First-principles data

With r²SCAN, we obtain for CuPSr in No. 129 a formation energy from the elements of -0.79 eV/atom.
With r2SCAN+rVV10, we obtain for BaIn2O4 in Fd-3m a formation energy from the elements of -2.16 eV/atom.